Relaxed structures from a DFT study of SiH3SiH2 adsorbed on Ni/Si-terminated NiSi(111) precovered with 1.9 Me-amd per nm²

They can include metastable forms and reference structures, such as a clean host or a free molecule. Learned potentials proposed many of the starting structures, and made any amorphous part.

A slab (C12H32N6Ni56Si66), relaxed in rev-vdW-DF2 with the first 68 atoms held:
172
Lattice="12.7812 0 0 -2.3901 12.0786 0 0 0 25" pbc="T T F"
Si 12.391 1.375 6
Si 5.402 4.395 6
Si 11.195 7.415 6
Si 4.207 10.434 6
Ni 7.761 0.351 6.214
Ni 0.773 3.371 6.214
Ni 6.566 6.391 6.214
Ni -0.422 9.41 6.214
Si 2.795 2.331 6.349
Si 8.588 5.351 6.349
Si 1.6 8.37 6.349
Si 7.393 11.39 6.349
Si 8.068 2.721 6.425
Si 1.08 5.741 6.425
Si 6.873 8.76 6.425
Si -0.115 11.78 6.425
Ni 10.09 1.681 6.56
Ni 3.102 4.701 6.56
Ni 8.895 7.721 6.56
Ni 1.907 10.74 6.56
Si 5.46 0.657 6.774
Si 11.253 3.677 6.774
Si 4.265 6.697 6.774
Si 10.058 9.716 6.774
Ni 4.741 2.824 7.511
Ni 10.534 5.844 7.511
Ni 3.546 8.863 7.511
Ni 9.339 11.883 7.511
Ni 1.213 1.257 7.78
Ni 7.007 4.277 7.78
Ni 0.018 7.296 7.78
Ni 5.811 10.316 7.78
Si 7.483 0.404 8.517
Si 0.494 3.424 8.517
Si 6.288 6.443 8.517
Si -0.701 9.463 8.517
Ni 8.646 2.4 8.731
Ni 1.658 5.42 8.731
Ni 7.451 8.439 8.731
Ni 0.463 11.459 8.731
Si 10.668 1.36 8.866
Si 3.16 1.75 8.942
Si 3.68 4.379 8.866
Si 8.953 4.77 8.942
Si 9.473 7.399 8.866
Si 1.965 7.789 8.942
Si 2.485 10.419 8.866
Si 7.758 10.809 8.942
Ni 5.182 0.71 9.077
Ni 10.975 3.73 9.077
Ni 3.987 6.749 9.077
Ni 9.78 9.769 9.077
Si 6.345 2.706 9.291
Si -0.643 5.725 9.291
Si 5.15 8.745 9.291
Si -1.838 11.765 9.291
Ni -0.167 1.853 10.028
Ni 5.627 4.873 10.028
Ni -1.362 7.892 10.028
Ni 4.432 10.912 10.028
Ni 9.087 0.286 10.296
Ni 2.099 3.305 10.296
Ni 7.892 6.325 10.296
Ni 0.903 9.345 10.296
Si 8.368 2.453 11.033
Si 1.38 5.472 11.033
Si 7.173 8.492 11.033
Si 0.185 11.512 11.033
Ni 3.759 1.448 11.233
Ni 8.32 10.491 11.244
Ni 9.497 4.474 11.287
Ni 2.528 7.48 11.274
Si 5.784 0.388 11.391
Si 11.523 3.404 11.394
Si 4.544 6.404 11.413
Si 9.819 6.852 11.444
Si 10.37 9.451 11.405
Si 2.864 9.824 11.43
Si 11.016 0.803 11.471
Si 4.053 3.805 11.458
Ni -0.977 5.756 11.507
Ni 4.873 8.752 11.545
Ni 6.065 2.744 11.605
Ni -2.117 11.806 11.611
Si 1.48 1.69 11.697
Si 7.205 4.763 11.783
Si 6.02 10.796 11.834
Si 0.235 7.747 11.873
Ni 7.704 0.92 12.599
Ni 0.644 3.909 12.604
Ni -0.464 9.934 12.6
Ni 6.427 6.982 12.694
Ni 2.886 5.285 12.833
Ni 8.744 8.401 12.831
Ni 1.79 11.386 12.786
Ni 10.019 2.436 12.926
Si 3.373 1.308 13.604
Si 2.335 7.43 13.642
Si 8.019 10.47 13.604
Ni 11.522 0.45 13.685
Ni 4.429 3.389 13.706
Si 9.141 4.431 13.682
Si -0.389 5.607 13.717
Ni 10.292 6.49 13.669
Ni 3.44 9.488 13.663
Ni 1.069 1.432 13.828
Si 4.813 5.723 13.901
Si 3.691 11.896 13.931
Si 6.42 2.354 13.994
Ni 6.8 4.624 13.966
Si 10.703 8.854 13.963
Si -1.803 11.311 14.025
Si 12.021 2.747 14.072
Si 5.452 8.466 14.111
Ni 5.686 10.766 14.113
Si 9.352 0.698 14.213
Si 2.167 3.46 14.215
Si 8.058 6.661 14.229
Ni 0.005 7.818 14.19
Si 1.229 9.752 14.229
H 5.572 10.613 15.818
H 1.636 12.069 15.844
N -0.632 3.233 15.89
H 10.064 3.088 15.951
N 1.682 3.76 15.98
N 7.783 7.055 16.008
N 5.616 7.988 15.967
N 1.033 10.078 16.016
H 3.798 9.006 16.123
H 3.61 4.548 16.166
H 9.832 6.795 16.234
N 0.112 7.975 16.183
Si 6.34 11.924 16.267
H -0.752 6.09 16.381
C 0.495 3.491 16.574
C 6.628 7.406 16.614
H 8.818 9.93 16.609
C 1.432 11.339 16.637
C 10.905 3.089 16.657
C 4.426 8.352 16.749
C 2.807 4.187 16.826
C 0.583 9.049 16.78
C 8.931 6.722 16.861
C -0.268 6.844 17.014
H 3.82 7.463 17
H 7.728 0.519 17.165
H 10.877 2.143 17.223
H 2.353 11.238 17.24
H 8.877 5.691 17.254
H 0.622 11.748 17.263
H 3.225 3.355 17.419
H 10.766 3.931 17.353
Si 8.134 10.97 17.441
H 2.515 5.009 17.499
H 0.617 6.374 17.484
H 9.027 7.437 17.692
H 4.694 8.893 17.67
H -0.969 7.128 17.82
H 9.163 11.975 17.869
C 0.423 3.434 18.08
C 6.465 7.085 18.079
H 5.438 6.756 18.282
C 0.656 9.134 18.284
H -0.152 2.551 18.389
H 7.144 6.285 18.389
H 1.414 3.369 18.534
H -0.087 4.316 18.501
H 1.21 10.011 18.628
H 6.663 7.968 18.709
H 1.143 8.235 18.691
H -0.357 9.175 18.717
H 7.67 10.295 18.706

A slab (C12H32N6Ni56Si66), relaxed in rev-vdW-DF2 with the first 68 atoms held:
172
Lattice="12.7812 0 0 -2.3901 12.0786 0 0 0 25" pbc="T T F"
Si 12.391 1.375 6
Si 5.402 4.395 6
Si 11.195 7.415 6
Si 4.207 10.434 6
Ni 7.761 0.351 6.214
Ni 0.773 3.371 6.214
Ni 6.566 6.391 6.214
Ni -0.422 9.41 6.214
Si 2.795 2.331 6.349
Si 8.588 5.351 6.349
Si 1.6 8.37 6.349
Si 7.393 11.39 6.349
Si 8.068 2.721 6.425
Si 1.08 5.741 6.425
Si 6.873 8.76 6.425
Si -0.115 11.78 6.425
Ni 10.09 1.681 6.56
Ni 3.102 4.701 6.56
Ni 8.895 7.721 6.56
Ni 1.907 10.74 6.56
Si 5.46 0.657 6.774
Si 11.253 3.677 6.774
Si 4.265 6.697 6.774
Si 10.058 9.716 6.774
Ni 4.741 2.824 7.511
Ni 10.534 5.844 7.511
Ni 3.546 8.863 7.511
Ni 9.339 11.883 7.511
Ni 1.213 1.257 7.78
Ni 7.007 4.277 7.78
Ni 0.018 7.296 7.78
Ni 5.811 10.316 7.78
Si 7.483 0.404 8.517
Si 0.494 3.424 8.517
Si 6.288 6.443 8.517
Si -0.701 9.463 8.517
Ni 8.646 2.4 8.731
Ni 1.658 5.42 8.731
Ni 7.451 8.439 8.731
Ni 0.463 11.459 8.731
Si 10.668 1.36 8.866
Si 3.16 1.75 8.942
Si 3.68 4.379 8.866
Si 8.953 4.77 8.942
Si 9.473 7.399 8.866
Si 1.965 7.789 8.942
Si 2.485 10.419 8.866
Si 7.758 10.809 8.942
Ni 5.182 0.71 9.077
Ni 10.975 3.73 9.077
Ni 3.987 6.749 9.077
Ni 9.78 9.769 9.077
Si 6.345 2.706 9.291
Si -0.643 5.725 9.291
Si 5.15 8.745 9.291
Si -1.838 11.765 9.291
Ni -0.167 1.853 10.028
Ni 5.627 4.873 10.028
Ni -1.362 7.892 10.028
Ni 4.432 10.912 10.028
Ni 9.087 0.286 10.296
Ni 2.099 3.305 10.296
Ni 7.892 6.325 10.296
Ni 0.903 9.345 10.296
Si 8.368 2.453 11.033
Si 1.38 5.472 11.033
Si 7.173 8.492 11.033
Si 0.185 11.512 11.033
Ni 3.715 1.443 11.252
Ni 9.523 4.464 11.251
Ni 2.517 7.482 11.258
Ni 8.311 10.502 11.262
Si 5.765 0.4 11.391
Si 11.023 0.795 11.429
Si 11.559 3.4 11.393
Si 4.559 6.413 11.416
Si 9.828 6.836 11.44
Si 10.354 9.435 11.404
Si 2.838 9.86 11.431
Si 4.035 3.815 11.46
Ni -0.947 5.749 11.549
Ni 4.845 8.769 11.548
Ni -2.14 11.785 11.547
Ni 6.061 2.756 11.597
Si 7.234 4.744 11.767
Si 1.415 1.72 11.868
Si 0.221 7.759 11.872
Si 6.015 10.776 11.87
Ni 7.701 0.908 12.599
Ni 0.714 3.937 12.596
Ni 6.511 6.936 12.559
Ni -0.493 9.969 12.605
Ni 9.938 2.367 12.816
Ni 2.962 5.4 12.841
Ni 8.737 8.393 12.817
Ni 1.755 11.432 12.818
Ni 11.529 0.48 13.634
Si 3.434 1.435 13.613
Si 9.181 4.428 13.625
Ni 10.312 6.505 13.645
Si 2.252 7.469 13.627
Ni 3.355 9.543 13.637
Si 8.05 10.471 13.642
Ni 4.54 3.509 13.684
Si 11.88 2.86 13.913
Si -0.503 5.45 13.872
Si 5.325 8.446 13.877
Si 10.666 8.875 13.947
Si -1.684 11.49 13.88
Si 3.705 11.912 13.921
Si 6.455 2.368 13.985
Ni 6.847 4.637 13.952
Si 4.929 5.879 13.992
Si 9.343 0.663 14.244
Ni 1.113 1.738 14.166
Si 2.35 3.692 14.25
Ni -0.072 7.771 14.172
Si 1.16 9.728 14.238
Ni 5.725 10.782 14.169
Si 8.095 6.63 14.257
H 9.861 2.912 15.855
H 2.902 5.902 15.948
H 1.47 12.03 15.866
N 9.09 0.978 16.016
N 2.143 3.958 16.036
N 0.943 10.016 16.017
N 5.579 11.045 16.15
N 1.005 1.955 16.158
N -0.069 7.953 16.169
H 12.213 0.591 16.281
H 4.191 9.494 16.308
H 11.155 6.591 16.428
C 9.502 2.234 16.641
Si 7.868 7.032 16.563
H 8.26 10.267 16.567
C 1.374 11.263 16.646
C 2.756 5.11 16.696
C 8.478 0.014 16.759
C 1.559 2.973 16.777
C 0.444 8.997 16.776
C 0.266 0.946 16.905
H -0.042 5.971 16.902
C -0.682 6.871 16.923
C 4.93 10.009 16.941
H 0.894 0.061 17.119
H 8.655 2.731 17.142
H 3.743 4.869 17.128
H 6.448 6.978 17.059
H 2.353 11.168 17.148
H 8.605 5.962 17.327
Si 8.77 9.081 17.323
H 10.264 9.12 17.262
H 5.655 9.248 17.281
H 10.325 2.093 17.361
H 0.631 11.621 17.375
H 2.104 5.517 17.484
H 4.408 10.411 17.825
H -0.152 1.325 17.85
H -0.911 7.134 17.965
C 8.418 0.168 18.258
C 1.599 3.101 18.28
C 0.53 9.121 18.278
H 7.42 0.514 18.575
H 9.153 0.892 18.622
H 2.564 3.512 18.603
H 0.812 3.784 18.641
H 1.39 9.734 18.57
H 0.639 8.138 18.749
H -0.378 9.594 18.687
H 6.223 11.285 18.75
H 1.461 2.133 18.768
H 8.399 9.295 18.769

A slab (C12H32N6Ni56Si66), relaxed in rev-vdW-DF2 with the first 68 atoms held:
172
Lattice="12.7812 0 0 -2.3901 12.0786 0 0 0 25" pbc="T T F"
Si 12.391 1.375 6
Si 5.402 4.395 6
Si 11.195 7.415 6
Si 4.207 10.434 6
Ni 7.761 0.351 6.214
Ni 0.773 3.371 6.214
Ni 6.566 6.391 6.214
Ni -0.422 9.41 6.214
Si 2.795 2.331 6.349
Si 8.588 5.351 6.349
Si 1.6 8.37 6.349
Si 7.393 11.39 6.349
Si 8.068 2.721 6.425
Si 1.08 5.741 6.425
Si 6.873 8.76 6.425
Si -0.115 11.78 6.425
Ni 10.09 1.681 6.56
Ni 3.102 4.701 6.56
Ni 8.895 7.721 6.56
Ni 1.907 10.74 6.56
Si 5.46 0.657 6.774
Si 11.253 3.677 6.774
Si 4.265 6.697 6.774
Si 10.058 9.716 6.774
Ni 4.741 2.824 7.511
Ni 10.534 5.844 7.511
Ni 3.546 8.863 7.511
Ni 9.339 11.883 7.511
Ni 1.213 1.257 7.78
Ni 7.007 4.277 7.78
Ni 0.018 7.296 7.78
Ni 5.811 10.316 7.78
Si 7.483 0.404 8.517
Si 0.494 3.424 8.517
Si 6.288 6.443 8.517
Si -0.701 9.463 8.517
Ni 8.646 2.4 8.731
Ni 1.658 5.42 8.731
Ni 7.451 8.439 8.731
Ni 0.463 11.459 8.731
Si 10.668 1.36 8.866
Si 3.16 1.75 8.942
Si 3.68 4.379 8.866
Si 8.953 4.77 8.942
Si 9.473 7.399 8.866
Si 1.965 7.789 8.942
Si 2.485 10.419 8.866
Si 7.758 10.809 8.942
Ni 5.182 0.71 9.077
Ni 10.975 3.73 9.077
Ni 3.987 6.749 9.077
Ni 9.78 9.769 9.077
Si 6.345 2.706 9.291
Si -0.643 5.725 9.291
Si 5.15 8.745 9.291
Si -1.838 11.765 9.291
Ni -0.167 1.853 10.028
Ni 5.627 4.873 10.028
Ni -1.362 7.892 10.028
Ni 4.432 10.912 10.028
Ni 9.087 0.286 10.296
Ni 2.099 3.305 10.296
Ni 7.892 6.325 10.296
Ni 0.903 9.345 10.296
Si 8.368 2.453 11.033
Si 1.38 5.472 11.033
Si 7.173 8.492 11.033
Si 0.185 11.512 11.033
Ni 3.715 1.443 11.252
Ni 9.523 4.464 11.251
Ni 2.517 7.482 11.258
Ni 8.312 10.502 11.262
Si 5.765 0.4 11.391
Si 11.023 0.795 11.429
Si 11.559 3.4 11.393
Si 4.559 6.413 11.416
Si 9.828 6.835 11.44
Si 10.354 9.435 11.404
Si 2.839 9.859 11.431
Si 4.035 3.815 11.46
Ni -0.947 5.749 11.549
Ni 4.845 8.769 11.548
Ni -2.14 11.785 11.547
Ni 6.061 2.756 11.597
Si 7.234 4.744 11.767
Si 1.415 1.72 11.868
Si 0.221 7.759 11.872
Si 6.016 10.776 11.87
Ni 7.702 0.908 12.599
Ni 0.715 3.937 12.596
Ni 6.511 6.936 12.558
Ni -0.492 9.969 12.606
Ni 9.938 2.366 12.816
Ni 2.962 5.4 12.841
Ni 8.738 8.392 12.817
Ni 1.755 11.432 12.818
Ni 11.53 0.48 13.634
Si 3.434 1.434 13.613
Si 9.181 4.427 13.625
Ni 10.312 6.505 13.645
Si 2.253 7.469 13.627
Ni 3.356 9.543 13.637
Si 8.05 10.471 13.642
Ni 4.54 3.508 13.683
Si 11.88 2.859 13.913
Si -0.503 5.45 13.872
Si 5.325 8.446 13.877
Si 10.666 8.874 13.947
Si -1.683 11.491 13.88
Si 3.706 11.912 13.921
Si 6.456 2.367 13.985
Ni 6.847 4.636 13.952
Si 4.93 5.879 13.992
Si 9.344 0.662 14.244
Ni 1.113 1.738 14.167
Si 2.35 3.693 14.25
Ni -0.072 7.771 14.171
Si 1.161 9.728 14.239
Ni 5.725 10.782 14.168
Si 8.095 6.63 14.257
H 9.864 2.909 15.857
H 2.906 5.901 15.947
H 1.482 12.026 15.864
N 9.092 0.976 16.016
N 2.144 3.959 16.036
N 0.946 10.015 16.018
N 5.58 11.044 16.15
N 1.006 1.956 16.158
N -0.068 7.952 16.168
H 12.214 0.591 16.281
H 4.194 9.491 16.308
H 11.152 6.596 16.435
C 9.504 2.232 16.642
Si 7.866 7.03 16.563
H 8.256 10.265 16.571
C 1.376 11.262 16.647
C 2.757 5.111 16.696
C 8.48 0.011 16.759
C 1.56 2.974 16.777
C 0.446 8.996 16.776
C 0.266 0.948 16.906
H -0.043 5.968 16.894
C -0.68 6.87 16.923
C 4.93 10.008 16.941
H 0.894 0.064 17.124
H 8.657 2.729 17.142
H 3.743 4.869 17.13
H 6.446 6.978 17.057
H 2.349 11.166 17.158
H 8.601 5.96 17.327
Si 8.77 9.078 17.323
H 10.264 9.118 17.251
H 5.656 9.249 17.286
H 10.326 2.09 17.363
H 0.626 11.627 17.366
H 2.103 5.519 17.482
H -0.154 1.329 17.849
H 4.405 10.412 17.822
H -0.899 7.131 17.968
C 8.423 0.163 18.259
C 1.6 3.102 18.28
C 0.528 9.114 18.279
H 7.427 0.512 18.577
H 9.161 0.884 18.622
H 2.564 3.516 18.604
H 0.811 3.782 18.642
H 1.355 9.767 18.578
H 0.688 8.133 18.74
H -0.404 9.533 18.693
H 6.225 11.279 18.749
H 1.465 2.133 18.768
H 8.409 9.29 18.77

A slab (C12H32N6Ni56Si66), relaxed in rev-vdW-DF2 with the first 68 atoms held:
172
Lattice="12.7812 0 0 -2.3901 12.0786 0 0 0 25" pbc="T T F"
Si 12.391 1.375 6
Si 5.402 4.395 6
Si 11.195 7.415 6
Si 4.207 10.434 6
Ni 7.761 0.351 6.214
Ni 0.773 3.371 6.214
Ni 6.566 6.391 6.214
Ni -0.422 9.41 6.214
Si 2.795 2.331 6.349
Si 8.588 5.351 6.349
Si 1.6 8.37 6.349
Si 7.393 11.39 6.349
Si 8.068 2.721 6.425
Si 1.08 5.741 6.425
Si 6.873 8.76 6.425
Si -0.115 11.78 6.425
Ni 10.09 1.681 6.56
Ni 3.102 4.701 6.56
Ni 8.895 7.721 6.56
Ni 1.907 10.74 6.56
Si 5.46 0.657 6.774
Si 11.253 3.677 6.774
Si 4.265 6.697 6.774
Si 10.058 9.716 6.774
Ni 4.741 2.824 7.511
Ni 10.534 5.844 7.511
Ni 3.546 8.863 7.511
Ni 9.339 11.883 7.511
Ni 1.213 1.257 7.78
Ni 7.007 4.277 7.78
Ni 0.018 7.296 7.78
Ni 5.811 10.316 7.78
Si 7.483 0.404 8.517
Si 0.494 3.424 8.517
Si 6.288 6.443 8.517
Si -0.701 9.463 8.517
Ni 8.646 2.4 8.731
Ni 1.658 5.42 8.731
Ni 7.451 8.439 8.731
Ni 0.463 11.459 8.731
Si 10.668 1.36 8.866
Si 3.16 1.75 8.942
Si 3.68 4.379 8.866
Si 8.953 4.77 8.942
Si 9.473 7.399 8.866
Si 1.965 7.789 8.942
Si 2.485 10.419 8.866
Si 7.758 10.809 8.942
Ni 5.182 0.71 9.077
Ni 10.975 3.73 9.077
Ni 3.987 6.749 9.077
Ni 9.78 9.769 9.077
Si 6.345 2.706 9.291
Si -0.643 5.725 9.291
Si 5.15 8.745 9.291
Si -1.838 11.765 9.291
Ni -0.167 1.853 10.028
Ni 5.627 4.873 10.028
Ni -1.362 7.892 10.028
Ni 4.432 10.912 10.028
Ni 9.087 0.286 10.296
Ni 2.099 3.305 10.296
Ni 7.892 6.325 10.296
Ni 0.903 9.345 10.296
Si 8.368 2.453 11.033
Si 1.38 5.472 11.033
Si 7.173 8.492 11.033
Si 0.185 11.512 11.033
Ni 2.555 7.48 11.249
Ni 3.718 1.45 11.271
Ni 9.549 4.468 11.283
Ni 8.329 10.492 11.253
Si 5.741 0.359 11.429
Si 11.552 3.376 11.423
Si 4.032 3.817 11.446
Si 4.54 6.411 11.415
Si 10.314 9.414 11.414
Si 11.058 0.749 11.466
Si 9.843 6.806 11.458
Si 2.864 9.819 11.503
Ni 6.051 2.728 11.584
Ni -0.918 5.737 11.56
Ni 4.89 8.765 11.619
Ni -2.097 11.763 11.588
Si 1.413 1.741 11.741
Si 7.265 4.707 11.727
Si 0.287 7.733 11.709
Si 6.045 10.786 11.742
Ni 7.676 0.88 12.569
Ni 6.468 6.868 12.57
Ni -0.544 9.911 12.569
Ni 0.638 3.966 12.675
Ni 9.927 2.269 12.795
Ni 1.733 11.393 12.819
Ni 2.957 5.361 12.873
Ni 8.725 8.322 12.854
Si 3.308 1.348 13.633
Si 7.972 10.392 13.643
Ni 11.601 0.335 13.685
Ni 4.459 3.413 13.669
Si 9.215 4.315 13.675
Ni 10.333 6.372 13.699
Si 2.202 7.417 13.654
Ni 3.385 9.458 13.746
Ni -0.132 7.62 13.827
Ni 1.003 1.686 13.9
Ni 6.864 4.466 13.87
Ni 5.635 10.751 13.898
Si 6.356 2.246 13.971
Si 11.791 2.725 13.97
Si 4.926 5.693 14.018
Si 5.738 8.55 13.997
Si 10.67 8.698 14.011
Si -1.368 11.54 13.993
Si 3.669 11.846 14.028
Si 9.346 0.549 14.236
Si 2.259 3.619 14.227
Si -0.377 5.387 14.152
Si 8.083 6.541 14.202
Si 1.105 9.635 14.185
N 4.992 6.524 15.578
N 10.769 9.496 15.584
C 6.044 7.574 15.699
N 0.38 10.057 15.724
C -0.993 10.584 15.697
N 7.384 6.965 15.754
N 1.93 3.795 16.034
N 0.054 5.241 16.004
H 3.347 2.264 16.247
H 11.065 6.343 16.182
H 3.244 5.663 16.283
H 9.04 8.559 16.29
Si 8.993 0.818 16.547
C 3.893 6.512 16.52
H 3.265 7.425 16.453
C 9.681 9.415 16.546
H 9.035 10.316 16.532
H 10.09 3.825 16.687
C 1.024 4.589 16.651
H 8.636 5.661 16.822
C -0.854 6.078 16.811
H 4.868 9.053 16.785
H 1.954 9.249 16.832
H -2.23 12.019 16.762
H 1.907 0.227 16.867
H 7.557 1.074 16.904
C 2.843 3.003 16.881
C 5.826 8.521 16.877
H 6.622 9.28 16.866
C -1.255 11.523 16.87
C 7.704 6.224 16.971
C 0.991 9.753 17.007
H -0.366 7.019 17.114
H 6.909 5.496 17.223
H 3.629 3.631 17.333
H 7.014 11.653 17.284
H 11.722 2.252 17.524
Si 10.256 2.566 17.477
H 4.244 6.407 17.561
H 0.357 9.083 17.621
H 10.056 9.276 17.575
H 1.199 10.662 17.6
H 2.291 2.469 17.667
H 11.56 5.541 17.695
H 7.851 6.899 17.833
H -1.228 11.011 17.846
H 5.851 8.005 17.851
C 1.129 4.766 18.146
H 0.924 5.807 18.422
H 2.122 4.509 18.521
H 0.391 4.133 18.666
H 9.838 2.876 18.887

A slab (C12H27N6Ni56Si64), relaxed in rev-vdW-DF2 with the first 68 atoms held:
165
Lattice="12.7812 0 0 -2.3901 12.0786 0 0 0 25" pbc="T T F"
Si 12.391 1.375 6
Si 5.402 4.395 6
Si 11.195 7.415 6
Si 4.207 10.434 6
Ni 7.761 0.351 6.214
Ni 0.773 3.371 6.214
Ni 6.566 6.391 6.214
Ni -0.422 9.41 6.214
Si 2.795 2.331 6.349
Si 8.588 5.351 6.349
Si 1.6 8.37 6.349
Si 7.393 11.39 6.349
Si 8.068 2.721 6.425
Si 1.08 5.741 6.425
Si 6.873 8.76 6.425
Si -0.115 11.78 6.425
Ni 10.09 1.681 6.56
Ni 3.102 4.701 6.56
Ni 8.895 7.721 6.56
Ni 1.907 10.74 6.56
Si 5.46 0.657 6.774
Si 11.253 3.677 6.774
Si 4.265 6.697 6.774
Si 10.058 9.716 6.774
Ni 4.741 2.824 7.511
Ni 10.534 5.844 7.511
Ni 3.546 8.863 7.511
Ni 9.339 11.883 7.511
Ni 1.213 1.257 7.78
Ni 7.007 4.277 7.78
Ni 0.018 7.296 7.78
Ni 5.811 10.316 7.78
Si 7.483 0.404 8.517
Si 0.494 3.424 8.517
Si 6.288 6.443 8.517
Si -0.701 9.463 8.517
Ni 8.646 2.4 8.731
Ni 1.658 5.42 8.731
Ni 7.451 8.439 8.731
Ni 0.463 11.459 8.731
Si 10.668 1.36 8.866
Si 3.16 1.75 8.942
Si 3.68 4.379 8.866
Si 8.953 4.77 8.942
Si 9.473 7.399 8.866
Si 1.965 7.789 8.942
Si 2.485 10.419 8.866
Si 7.758 10.809 8.942
Ni 5.182 0.71 9.077
Ni 10.975 3.73 9.077
Ni 3.987 6.749 9.077
Ni 9.78 9.769 9.077
Si 6.345 2.706 9.291
Si -0.643 5.725 9.291
Si 5.15 8.745 9.291
Si -1.838 11.765 9.291
Ni -0.167 1.853 10.028
Ni 5.627 4.873 10.028
Ni -1.362 7.892 10.028
Ni 4.432 10.912 10.028
Ni 9.087 0.286 10.296
Ni 2.099 3.305 10.296
Ni 7.892 6.325 10.296
Ni 0.903 9.345 10.296
Si 8.368 2.453 11.033
Si 1.38 5.472 11.033
Si 7.173 8.492 11.033
Si 0.185 11.512 11.033
Ni 9.527 4.439 11.21
Ni 3.714 1.445 11.253
Ni 2.512 7.483 11.259
Ni 8.315 10.501 11.259
Si 5.766 0.402 11.393
Si 11.028 0.792 11.425
Si 11.566 3.399 11.39
Si 4.551 6.414 11.404
Si 10.347 9.425 11.402
Si 2.835 9.864 11.429
Si 4.035 3.813 11.466
Ni -0.945 5.749 11.547
Si 9.818 6.815 11.471
Ni 4.836 8.771 11.538
Ni -2.138 11.78 11.55
Ni 6.061 2.756 11.592
Si 7.242 4.749 11.794
Si 1.415 1.722 11.871
Si 0.215 7.761 11.879
Si 6.019 10.774 11.862
Ni 6.515 6.926 12.518
Ni 7.703 0.911 12.597
Ni 0.71 3.946 12.605
Ni -0.497 9.971 12.606
Ni 9.943 2.363 12.806
Ni 2.966 5.408 12.842
Ni 8.722 8.376 12.841
Ni 1.761 11.437 12.817
Ni 11.535 0.487 13.634
Si 3.443 1.44 13.619
Si 9.22 4.43 13.584
Si 2.242 7.474 13.63
Ni 3.359 9.546 13.634
Si 8.063 10.476 13.637
Ni 4.545 3.522 13.692
Ni 10.31 6.527 13.687
Si 5.311 8.424 13.848
Si 11.875 2.866 13.915
Si -0.5 5.468 13.883
Si 10.655 8.903 13.945
Si -1.674 11.502 13.882
Si 3.72 11.912 13.926
Si 6.465 2.379 13.981
Ni 6.871 4.652 13.994
Si 4.947 5.891 13.997
Si 9.343 0.658 14.231
Ni 1.117 1.746 14.17
Si 2.351 3.702 14.247
Ni -0.085 7.792 14.184
Si 1.171 9.733 14.237
Ni 5.738 10.765 14.156
Si 8.086 6.583 14.299
H 9.733 2.934 15.835
H 2.847 5.941 15.899
H 1.774 11.962 15.87
N 9.099 0.955 16.007
N 2.12 3.99 16.027
N 0.955 10.046 16.015
N 5.694 10.969 16.149
N 1.005 1.977 16.162
N -0.188 8.046 16.175
H 12.283 0.537 16.291
H 11.307 6.405 16.308
H 4.313 9.419 16.352
C 9.465 2.226 16.63
C 2.649 5.189 16.674
C 1.492 11.246 16.653
C 1.535 3.013 16.772
C 0.333 9.097 16.768
C 6.178 12.027 16.758
C 0.289 0.967 16.929
C 5.133 9.874 16.928
C -0.941 7.089 16.98
H 5.886 9.084 17.1
H 0.954 0.132 17.219
H 8.618 2.659 17.185
H 3.597 4.995 17.206
H 10.337 2.131 17.3
H 2.392 11.032 17.256
H 0.739 11.735 17.291
H 1.916 5.621 17.374
H -0.277 6.48 17.623
H 11.087 7.583 17.617
H -0.188 1.372 17.836
H 4.73 10.199 17.901
C 8.572 0.077 18.262
C 1.537 3.164 18.274
C 0.264 9.299 18.26
H -0.578 9.962 18.521
H 7.572 0.354 18.634
H 9.277 0.842 18.601
H 2.451 3.666 18.612
H 0.681 3.774 18.61
H 1.181 9.768 18.639
H 6.46 11.203 18.729
H 1.476 2.192 18.772
H 0.117 8.35 18.785
